Simulation summary

harmonic transition-state theory on RPBE//rev-vdW-DF2 run on SiCl2I(ads) → SiClI(ads) + Cl(ads) on Si-terminated NiSi2(111) finished: log10 of the forward rate constant in s⁻¹ (200 °C) = 2.1, log10 of the forward rate constant in s⁻¹ (300 °C) = 3.9, log10 of the forward rate constant in s⁻¹ (400 °C) = 5.2, log10 of the backward rate constant in s⁻¹ (300 °C, per site at unit coverages) = 2.8
harmonic transition-state theory on optB88-vdW//rev-vdW-DF2 run on *SiH3 → *SiH2 + *H over Mo(110) (remark: the same calculation in rev-vdW-DF2 missed its lab check on barriers) finished: log10 of the forward rate constant in s⁻¹ (200 °C) = 11.9, log10 of the forward rate constant in s⁻¹ (300 °C) = 12.1, log10 of the forward rate constant in s⁻¹ (400 °C) = 12.2, log10 of the backward rate constant in s⁻¹ (300 °C, per site at unit coverages) = 8.4
harmonic transition-state theory on rev-vdW-DF2 run on splitting of Rh(CH2CHCH2)3* into co-products Rh(CH2CHCH2)2* and CH2CHCH2* on the (211) face of rhodium (remark: this method missed its lab check on barriers; it probably has a faster way to split; DFT didn't follow the whole path) finished: log10 of the forward rate constant in s⁻¹ (200 °C) = 10.2, log10 of the forward rate constant in s⁻¹ (300 °C) = 10.5, log10 of the forward rate constant in s⁻¹ (400 °C) = 10.8, log10 of the backward rate constant in s⁻¹ (300 °C, per site at unit coverages) = -1.3, log10 of the reaction probability per collision from the gas (300 °C) = 0.0
harmonic transition-state theory on optB88-vdW//rev-vdW-DF2 run on reaction Ru(cymene)(chd)* → Ru(cyclo[C(CH(CH3)2)CHCHC(CH2)CHCH])(chd)* + H* on Ru(0001) precovered with 5.7 NH per nm², 1.59 nm² cell, chd: 1,3-cyclohexadiene, cymene: p-cymene (remark: the same calculation in rev-vdW-DF2 missed its lab check on clean surfaces' barriers; may be too fast, as any rise to the separated fragments isn't counted) finished: log10 of the forward rate constant in s⁻¹ (200 °C) = 3.5, log10 of the forward rate constant in s⁻¹ (300 °C) = 4.9, log10 of the forward rate constant in s⁻¹ (400 °C) = 6.0